DFT results

r2SCAN run on KLiBaZnF6 in F-43m finished: atomic volume = 13.0 Å^3/atom